Simulation summary

DFT-PBEsol run on CuAuPtTi (100) (space group I-4m2), 9.7 Å thick finished: computed band gap = 0.0 eV
DFT-HSE06 run on Rh3Ir, (111)-oriented slab, thickness ≈ 11 Å, Pt substituted for the outermost Ir finished: computed band gap = 0.0 eV
HISS run on CuCdTi4 (space group Pmmn) finished: computed band gap = 0.0 eV
rev-vdW-DF2 run on Ge4Ga4Bi4Se3S (space group P3m1) finished: computed band gap = 0.2 eV
DFT-HSE06 run on Au2Pd (10-11) (space group R-3m), 8.6 Å thick finished: computed band gap = 0.0 eV
HISS+SOC run on CaZrV2O8 (space group I-4m2), (100) surface, 7.0 Å film finished: computed band gap = 5.1 eV
DFT-HSE06 run on rutile titanium(IV) oxide (space group P4_2/mnm) finished: computed band gap = 3.4 eV [experiment: band gap = 3.05 eV (rutile, crystalline)]
DFT (LDA) run on ordered InP0.5Sb0.5 (010) (space group Cm), 4.4 Å thick finished: computed band gap = 1.5 eV
PBEsol+DMFT run on Ti3Cr2N5 (space group Immm), (001) surface, 7.3 Å film finished: computed band gap = 0.0 eV
DFT-HSE06 run on Ti2Sc2Ge2N (100) (space group I4/mmm), 8.0 Å thick finished: computed band gap = 0.0 eV
DFT (LDA) run on Al4Co5Fe, (110)-oriented slab, thickness ≈ 8 Å, Ga substituted for the outermost Al finished: computed band gap = 0.0 eV
HISS run on Zn2CdO3 (100) (space group I-4m2), 8.3 Å thick finished: computed band gap = 2.8 eV
PBEsol+D3(BJ) run on GaBiO4 (space group Cmmm) finished: computed band gap = 0.0 eV
HISS run on Pb2K2AsSb (11-20) (space group P3m1), 6.6 Å thick finished: computed band gap = 0.8 eV
DFT-HSE06 run on Pd3Te, (110) film, about 14 Å thick, with Pt for the outermost Pd finished: computed band gap = 0.0 eV
HISS run on IrLaAs2, (11-20)-oriented slab, ~10 Å thick, indexed on the ordered crystal's axes, outermost La replaced by Y finished: computed band gap = 0.0 eV
HSE03 run on InCuMgTe3 (space group Cm) finished: computed band gap = 1.2 eV
DFT-HSE06 run on ordered Ta0.5Nb1.5C (100) (space group Pmn2_1), 6.1 Å thick finished: computed band gap = 0.0 eV
GW (G₀W₀@r2SCAN) run on InTaO4 (space group Cmmm), (100) surface, 6.8 Å film finished: computed band gap = 4.2 eV
DFT-HSE06 run on CaTl2Br4 (space group C2/m), (100) surface, 6.1 Å film finished: computed band gap = 4.3 eV
HISS+SOC run on PbCuAsO4 (space group P-1) finished: computed band gap = 3.7 eV
TPSS run on Ag4C4N4Te3S (space group Pm) finished: computed band gap = 1.9 eV
DFT-HSE06 run on Sc3C (space group R-3m) finished: computed band gap = 0.0 eV
DFT-HSE06 run on Al5Pd2Ba (010) (space group Immm), 11.0 Å thick finished: computed band gap = 0.0 eV
HSEsol run on tungsten digermanide (101) (space group I4/mmm), 6.1 Å thick finished: computed band gap = 0.0 eV
HSEsol run on AlAg7 (space group I4/mmm) finished: computed band gap = 0.0 eV
r2SCAN+D3(BJ) run on Sb4As2Te3S (space group Cm) finished: computed band gap = 0.0 eV
DFT-PBEsol run on Al2SrAs2 (space group P6_3/mmc) (remark: doubtful: the gap is so narrow that the bands may be crossed or inverted) finished: computed band gap = 0.1 eV
HISS run on CoBaTe2O8 (100) (space group C2/m), 4.2 Å thick finished: computed band gap = 2.6 eV
HISS+SOC run on TlNa4I5 (space group Immm) finished: computed band gap = 3.5 eV
HSE12+SOC run on SnPb3SSe3 (010) (space group Cm), 4.2 Å thick finished: computed band gap = 2.0 eV
TASK run on AlMgB4 (11-20) (space group P6/mmm), 9.1 Å thick finished: computed band gap = 0.0 eV [experiment: bulk AlMgB4 (phase not stated): band gap = 0 eV (a metal, no gap)]